Crystal, System, Theory, Remark, Result
gas-phase ion-pair formation e⁻ + Si(iPr)3 → Si(iPr)2⁻ + iPr⁺ + e⁻, -, r²SCAN-D4//ωB97X-D3(BJ), not checked against measurements, "Eth (thermochemical, 0 K) 8.88 eV"
gas-phase reaction GeH2(PMe3) → GeH2 + PMe3, -, a collision-limit estimate on PBE0-D3(BJ), not checked against measurements, upper limit of log10 k∞ (k∞ in s⁻¹) at 200 °C -0.4; upper limit of log10 k∞ (k∞ in s⁻¹) at 300 °C 2.6; upper limit of log10 k∞ (k∞ in s⁻¹) at 400 °C 4.7
α-cristobalite SiO2(101) with 4.9 Q³ silanols/nm², "O atom (in C4H10AlO4; bonded to 2 O) of the adsorbed product of the step O-AlMe(OiPr)* + O3 → O-AlMe(OCMe2-OOOH)* (earlier: AlMe2(OiPr) monomer binds at O-H and loses Me as CH4), coverage 0.61 per nm²", r²SCAN ΔSCF on r²SCAN+rVV10 geometries, not checked against measurements; the product may have lower forms, initial-state part of the O 1s shift (relative to O bonded to 2 O in gaseous O3) -4.95 eV
zinc-blende gallium monophosphide, "(Va_P–Va_Ga) defect complex, charge +1, spin 1/2, about Cs symmetry, nucleus: P with 3 Ga at 2.35 Å, with the most spin", HSE06, the isotropic part lacks core polarization, ³¹P principal hyperfine coupling constant (smallest in magnitude) 259 MHz; ³¹P A-tensor principal component of second-largest magnitude 262 MHz; ³¹P A-tensor principal component of greatest magnitude 866 MHz